First-principles data

## In₃AuCo (112̄0) surface (P3m1, no. 156), thickness t = 6.7 Å
HISS results
density of electronic states g(E) within roughly 0.2 eV on either side of the Fermi level: 0.361 states/eV per atom

## Ag₂AuPt (112̄0) surface (R3̄m, no. 166), thickness t = 4.2 Å
r2SCAN results
specific surface energy: 1.4 J/m^2

## Rh₃IrCa₂ (R3̄m, no. 166), Rh_Ir[0], 24-atom supercell, elemental reference states
optB88-vdW results
remark: doubtful: it includes the strain energy of another functional's geometry
E_form: 0.1 eV

## La₆C₂N (010) surface (C2/m, no. 12), thickness t = 5.5 Å
MVS results
computed energy band gap: 0.0 eV